Simulation summary

[DFT-r2SCAN] Hf3Zr3Os4Cd3 (I4mm): ρ = 12.90 g/cm³, energy relative to the most stable decomposition products = 53 meV/atom, atomisation energy per atom = 5.98 eV per atom, density of states at the Fermi level = 0.51 per eV per atom
[r²SCAN+rVV10] (H2S)2(As4S4) (P-1): ρ = 2.80 g/cm³, energy relative to the most stable decomposition products = 13 meV/atom, atomisation energy per atom = 3.02 eV per atom
[r²SCAN+rVV10] Na2Th3Ge3 (P6_3/mcm): ρ = 7.67 g/cm³, energy relative to the most stable decomposition products = 173 meV/atom, atomisation energy per atom = 4.69 eV per atom, density of states at the Fermi level = 0.26 per eV per atom
[r²SCAN+rVV10] K2Ge(PO4)2 (P-3): ρ = 3.17 g/cm³, energy relative to the most stable decomposition products = 5 meV/atom, atomisation energy per atom = 5.10 eV per atom
[r²SCAN+rVV10] NpB6O12 (R-3): ρ = 3.92 g/cm³, energy relative to the most stable decomposition products = 83 meV/atom, atomisation energy per atom = 6.63 eV per atom
[DFT-r2SCAN] CsBa2La4Al3Ti2Ta2O22 (Cmcm): ρ = 6.48 g/cm³, energy relative to the most stable decomposition products = 9 meV/atom, atomisation energy per atom = 6.74 eV per atom
[DFT-r2SCAN] Ru2HfSi (Fm-3m): ρ = 11.69 g/cm³, atomisation energy per atom = 6.75 eV per atom
[r²SCAN+rVV10] KNbO2 (P2_1/m): ρ = 5.32 g/cm³, energy relative to the most stable decomposition products = 123 meV/atom, atomisation energy per atom = 5.62 eV per atom, density of states at the Fermi level = 0.23 per eV per atom